Formula, Space group, Functional, Volume [Å³/atom]
V₂AgO₆, "P1̄, No. 2", DFT (r2SCAN), 11.6